{"compound": "rock-salt ScSe", "space_group": "Fm-3m", "system": "-2% biaxial strain in the (001) plane", "method": "HSE", "remark": "without LO-TO splitting", "highest zone-center phonon frequency [cm-1]": 280}
{"compound": "MgCdPd3Si", "space_group": "R3m, No. 160", "system": "ε_[1-100] = -1.6%, uniaxial", "method": "MACE-MPA-0 (machine-learned potential)", "remark": "without LO-TO splitting", "highest zone-center phonon frequency [cm-1]": 334}
{"compound": "YSc3In2N6", "space_group": "P3m1", "system": "+4.5% biaxial strain in the (10-10) plane, other dimensions held", "method": "PET-OMat-S (machine-learned potential)", "remark": "without LO-TO splitting", "highest zone-center phonon frequency [cm-1]": 543}
{"compound": "yttrium oxytelluride", "space_group": "I4/mmm, No. 139", "system": "(110) biaxial strain, ε = +1.6%", "method": "GGA-PBEsol", "remark": "without LO-TO splitting", "highest zone-center phonon frequency [cm-1]": 522}